DFT results

- Ta2Ti4C3N3 (P3m1): r2SCAN ΔH_f -1.22 eV/atom
- Sc3 Se2 Te2 (C2/m, monoclinic): N12 ΔH_f -1.34 eV/atom
- Ca3 F8 Hg1 (Pm-3m, cubic): LDA (remark: doubtful: it includes the strain energy of another functional's geometry) ΔH_f -3.53 eV/atom
- CoCu2Sn2 (P-6m2): AM05 ΔH_f -0.11 eV/atom
- H2 K1 Pd1 Rb1 (Cmcm, orthorhombic): rev-vdW-DF2 (remark: doubtful: it includes the strain energy of another functional's geometry) ΔH_f -0.26 eV/atom
- Lu4O (Pm-3m): LDA ΔH_f -1.22 eV/atom
- Cs1 Rb1 S2 (Pmc2_1, orthorhombic): PBEsol ΔH_f -0.95 eV/atom
- C1 Hf3 N3 Ta1 (Pmmm, orthorhombic): MACE-MPA-0 (machine-learned potential) ΔH_f -1.44 eV/atom
- Ag10 In1 Sn1 (C2/m, monoclinic): PBEsol ΔH_f -0.03 eV/atom
- Al2 Cu2 S2 Se1 Te1 (P1, triclinic): WC (remark: doubtful: it includes the strain energy of another functional's geometry) ΔH_f -0.61 eV/atom
- CoFeB2 (Amm2): WC (remark: doubtful: it includes the strain energy of another functional's geometry) ΔH_f -0.41 eV/atom
- Ag1 Ga2 La1 Zn1 (I-4m2, tetragonal): optB88-vdW (remark: doubtful: it includes the strain energy of another functional's geometry) ΔH_f -0.48 eV/atom
- KIrS2 (R3m): PBEsol ΔH_f -0.77 eV/atom
- As3 P1 (P-1, triclinic): rVV10 ΔH_f 0.04 eV/atom
- CaSbAsO6 (P312): r2SCAN ΔH_f -1.99 eV/atom
- Bi4 Ga1 In3 (I-42m, tetragonal): SOGGA11 ΔH_f 0.15 eV/atom
- Cs1 Li2 Sb1 (Fm-3m, cubic): HSE06 ΔH_f -0.40 eV/atom
- In6 Pt1 (P4/mmm, tetragonal): PBEsol ΔH_f -0.14 eV/atom
- MnPtCu2 (I4/mmm): HSE06 ΔH_f -0.37 eV/atom
- C4Nb5Mo3 (Cm): PBEsol ΔH_f -0.43 eV/atom
- Ag1 Ga1 Pt2 (I4/mmm, tetragonal): mBEEF ΔH_f -0.34 eV/atom
- elpasolite Cs2NaLuF6: r2SCAN ΔH_f -3.59 eV/atom
- Au2CuPSe4 (I-4): LDA ΔH_f 0.03 eV/atom
- As7 B1 In6 (R3m, rhombohedral): N12 ΔH_f 0.01 eV/atom